DFT results

interstitial H near the Al2O3/Si(001) interface, 1.0 Å inside a-Al2O3, from interface 2, the lower Si(001)/a-Al2O3 interface, bonded to 1 O in the +1 charge state and to 1 Si in the -1 state by TASK (remark: one site in one model; its rebonding leaves an atom further out short of a bond; its depth differs with its charge; the same calculation in HSE06 missed its lab check) -> effective correlation energy U for defect charge q = 0 -1.91 eV
amorphous Ga-Zn-O with Ga:Zn = 1:2, O atom (neighbours Ga at 1.82 Å (which has 4 O), Zn at 1.93 Å (4 O), Zn at 2.10 Å (5 O); 2.74 Å from the defect) at interstitial H (charge -1; as H on metal; nearest metals Zn at 1.6 Å, Zn at 1.7 Å, Zn at 2.9 Å, Zn at 3.1 Å and Ga at 3.2 Å) by HSE06 on r²SCAN geometries (remark: such values missed their lab check; a learned potential made the glass; usually not the lowest form at this charge) -> ¹⁷O quadrupole coupling C_Q (eQV_zz/h) 4.88 MHz, electric field gradient asymmetry parameter 0.37
(111) facet of CaF2, reaction Ca* + 2 F* + PMe3(g) → Ca vacancy + CaF2(PMe3)(g) at a top Ca atom (originally bonded to 7 F), 1.52 nm² supercell by HSE06-D3(BJ)//r²SCAN+rVV10 (remark: not checked against measurements) -> overall reaction energy, normalized per atom removed 5.56 eV
Ti (titanium) (space group #194), bound vacancy–argon pair, p(Ar) = 1 bar, vacancies in thermal equilibrium, compound formation neglected by PBEsol on rescaled r²SCAN geometries (remark: not checked against measurements) -> common logarithm of the equilibrium Ar-to-host atom ratio in solid solution at 100 °C -79.4, common logarithm of the equilibrium Ar-to-host atom ratio in solid solution at 400 °C -46.3, common logarithm of the equilibrium Ar-to-host atom ratio in solid solution at 800 °C -30.9
α-cristobalite SiO2(101) with 4.9 single silanols per nm², reaction O-ZrI3* + H2O → O-ZrI2(OH)* + HI (co-reactant's ligand exchange; following O-H* + ZrI4 → O-ZrI3* + HI; the grafted Zr is bonded to one O and one OH of the surface), 1.63 nm² cell by HSE06-D3(BJ)//r²SCAN+rVV10 with a ωB97M-V cluster correction (remark: r2SCAN+rVV10 missed its lab check on barriers) -> activation energy from the adsorbed state 1.37 eV, transition state energy ETS referenced to the non-interacting reactants 0.31 eV, reverse activation barrier Ea,r with respect to the adsorbed products 0.65 eV, overall activation energy (maximum energy increase from any state to any later state, including desorption) 1.37 eV
amorphous In-Ga-Zn-O (In:Ga:Zn = 1:1:4), Zn atom (bonded to 4 O; 3.17 Å from the defect) at interstitial H (charge -1; as H on metal; nearest metals Zn at 1.9 Å, In at 1.9 Å, Zn at 2.2 Å, Zn at 2.5 Å and Zn at 3.2 Å) by DFT (r2SCAN) (remark: not checked against measurements; a learned potential made the glass; usually not the lowest form at this charge; includes a lasting rearrangement of the glass; without the cell's charged background, about 0.2 eV higher per unit of positive charge; with the core hole its sign may differ) -> Zn 1s BE shift (initial state only) vs. mean Zn BE of the defect-free film 0.07 eV, initial-state Zn 1s core-level binding energy shift relative to the same atom in the defect-free structure -0.09 eV
V_N + F near the Al2SiO5/GaN(0001) interface, depth 1.5 Å in the GaN, Ga-polar (0001) face against Al2SiO5, interface 1 by DFT (r2SCAN) (remark: one site in one model; the defect moves or rebonds away from this site; includes a wider rearrangement of the stack; not checked against measurements) -> passivation energy referenced to molecular F2 (negative = exothermic, EF at mid-gap of GaN) -2.54 eV, defect passivation reaction energy from HF evolving 1/2 H2, exothermic negative, EF at midgap of GaN 0.28 eV
Sc atom at the Σ3 twist boundary on the (110) plane of bcc Mo, area per solute atom of 0.84 nm² by RPBE (remark: only its sign in r2SCAN was checked against measurements) -> solute-induced change in the work of separation per solute atom in the Rice-Wang model, lowest-energy site on either fracture surface (negative = embrittling) -1.13 eV
hydroxylated α-Al2O3(0001), with 5.1 terminal OH and 5.1 bridging OH per nm², reaction O-H* + WF6 → O-WF5* + HF (first ligand exchange), cell area 1.37 nm² by r²SCAN+rVV10 (remark: charges from the smooth valence density) -> q_Bader(reacting O) at the TS -1.23 e, q_Bader(reacting H) at the TS 0.73 e, q_Bader(reacting W) at the TS 3.35 e, q_Bader(reacting F) at the TS -0.71 e
amorphous In-Ga-Zn-O (In:Ga:Zn = 2:1:3), In atom (neighbours O at 2.18, 2.20, 2.21, 2.23 and 2.33 Å; H at 1.89 Å; nearest metal Zn at 2.99 Å; 1.89 Å from the defect) at an O vacancy holding one H (charge +1; as H on metal; the missing O was bonded to 3 In; nearest metals In at 2.1 Å, In at 2.2 Å, In at 2.6 Å, Ga at 2.7 Å and Ga at 3.2 Å) by HSE06 ΔSCF on r²SCAN geometries (remark: not checked against measurements; a learned potential made the glass; without the cell's charged background, about 0.2 eV higher per unit of positive charge) -> XPS chemical shift ΔEb of the In 3d level relative to its mean in the defect-free film 0.28 eV
wurtzite GaN with 4.17% Fe on the cation sublattice, fully relaxed, single Ga46Fe2N48 SQS, single domain by DFT (PBEsol) (remark: the same calculation in r2SCAN+rVV10 missed its lab check) -> piezoelectric charge constant d33 2.7 pm/V, piezoelectric charge constant d31 -1.5 pm/V, piezoelectric charge constant d15 -3.1 pm/V, piezoelectric strain coefficient d33,f of a laterally clamped film, along c 1.99 pm/V
Si-site Cu at the commensurate WSi2(110)/TaN(0001) heterointerface, with tetragonal WSi2 and Ta-terminated TaN of WC type, areal solute density 1/0.71 nm⁻², commensurate 4:9 surface cells, θ = 0.2°, ε(TaN) = 3.1%, 2.3% by DFT (PBEsol) (remark: not checked against measurements; an idealized interface, with no sites tried inside the TaN) -> E_seg at the most stable segregation site, relative to a substitutional site in bulk WSi2 (negative if bound) -0.58 eV
Si (silicon), substitutional Bi paired with substitutional Au (BiSi–AuSi), charge -1, spin 1/2, about C1 symmetry, nucleus: Bi with 3 Si at 2.62 Å and 1 Au at 2.78 Å, part of the defect, 3.81 Å from the atom with the most spin by hybrid DFT (HSE06) (remark: the isotropic part lacks core polarization) -> A_iso(²⁰⁹Bi) -162 MHz, anisotropic ²⁰⁹Bi hyperfine constant b (A∥ = a + 2b) -1.55 MHz
Zn2SnO4 (P4122) with Hf on 25% of the Sn sites (3.1×10²¹ cm⁻³), periodic array of neutral dopants, at the undoped r2SCAN lattice, no spin-orbit coupling by HSE06 on r²SCAN geometries (remark: not checked against measurements) -> conduction band velocity normalized to the undoped band's at the level one electron per dopant would reach (corrected for the dopant array's band folding) 1.02, unfolded CB spectral weight at EF assuming 1 e⁻ per dopant 90 %, hafnium admixture in the conduction band at the level reached if each dopant gave one electron 1.7 %, projected weight of the undoped conduction band on the atom to be replaced, at the level one electron per dopant would reach 6.1 %
amorphous CaMgSi2O6, reaction Mg-O + HF → Mg-F + H-O of one molecule with one Mg-O bond, at one 1.91 Å bond picked for a low product, with the attacked Mg bonded to 5 O, and the leaving O to 1 Si, 1 Mg and 1 Ca at angles of 98° and 123° to the bond, before the molecule comes by r²SCAN+rVV10 (remark: a learned potential made the glass) -> QTAIM charge of the attacked Mg center 1.68 e, partial charge (Bader) on the leaving O -1.62 e
monoclinic hafnia (space group #14), Sn on the Hf site paired with La on the Hf site (SnHf–LaHf), in the q = -1 charge state by DFT (r2SCAN) -> net Bader charge of one oxygen atom located 4.3 Å from the centre of the defect -1.35 e, net Bader charge of one hafnium atom located 4.6 Å from the centre of the defect 2.63 e
perovskite BaTiO3 with 2 Ba replaced by Sr and 2 Ti by Zr in a supercell of 8 formula units, stress-free SQS, one configuration, sp. gr. Cm, pseudocubic c ≥ b ≥ a by DFT (PBEsol) (remark: not checked against measurements; the cell is polar, so this may be a frozen ferroelectric's response; includes local shifts around the defects) -> ionic polarisation (point-charge model, formal valences) 23.2 μC/cm2
polar orthorhombic (Pca21) Hf0.5Zr0.5O2 with Ba on 6.25% of the cation sites and compensating vacancies on 3.12% of the O sites, (111) film at -2% biaxial strain, one quasi-random Hf15Zr15Ba2O62 cell, uniform polarization reversal with oxygen crossing the cation planes, through Pbcm by DFT (r2SCAN) (remark: not checked against measurements) -> ferroelectric switching barrier 117.0 meV per formula unit, ΔE between final and initial polarization states, E_final − E_initial, with dopants kept on their original sites -3.2 meV per formula unit, switched charge density along c divided by two (Ps) 59.8 μC/cm2
single Ag atom adsorbed on W(110) at a biaxial strain of −1.5% by RPBE (remark: the same calculation in r2SCAN+rVV10 missed its lab check on metal adatoms) -> Eb of the adatom relative to the free atom (negative = bound) -2.306 eV
aqueous conversion of [Ce(C3H6NO2)(H2O)6]²⁺ (distorted dodecahedral, doublet, ligand bound by 2 carboxyl O) to [Ce(C3H6NO2)(H2O)7]²⁺ (capped square antiprismatic, doublet, ligand bound by 2 carboxyl O), balanced by liquid water; ligand, in any protonation state: β-alaninate by PBE0-D3(BJ)/SMD//B3LYP-D4 with no outer waters (remark: not checked against measurements) -> standard Gibbs energy difference (products − reactants) at 25 °C 5.1 kJ/mol
CuAu-I GaAlAs2, Ir on the Ga site (IrGa), ordered phase of the alloy by DD-RSH-CAM -> d_min(Ir–As), q = +2 2.35 Å, Ir displacement from the ideal lattice site, charge state +2 0.05 Å, d_min(Ir–As), q = +1 2.37 Å, Ir displacement from the ideal lattice site, charge state +1 0.04 Å, d_min(Ir–As), q = 0 2.38 Å, Ir displacement from the ideal lattice site, charge state 0 0.02 Å
perovskite CaTiO3 with 2 Bi for Ca and 1 Ca vacancy in 8 formula units, lowest arrangement found, stress-free, space group Pm, pseudocubic axes a ≤ b ≤ c, single domain at 0 K and fixed strain by DFT (PBEsol) (remark: the same calculation in r2SCAN+rVV10 missed its lab check; the perovskite cell's tilts and polarity may come from its cation order; the cell is polar, so this may be a frozen ferroelectric's response; r2SCAN+rVV10 overestimates undoped CaTiO3's permittivity) -> mean static dielectric constant ε0 202, static dielectric constant along a 223, static dielectric constant along b 276, static permittivity εc 106
Sc:HfO2 in the antipolar Pbca phase, 6.25 cation% Sc, with compensating V_O on 1.56% of O sites, -2% biaxial strain relative to the polar phase's (001) plane, lowest-energy orientation for this phase, one Hf30Sc2O63 SQS cell by DFT (PBEsol) (remark: not checked against measurements) -> calculated band gap Eg (counting any defect levels) 3.63 eV
uncoated RuAl(110) substrate, ordered monolayer of the alcohol C12H26O (R-OH → RO* + ½ H2, R = dodecyl), 3.99 molecules per square nanometre, with 1 in the computational cell by rev-vdW-DF2 (remark: this kind of calculation missed its lab check; r2SCAN+rVV10's magnetism here may be an artefact) -> film thickness from the topmost atom of the uncoated substrate to the topmost atom of the monolayer, ignoring hydrogen 12.3 Å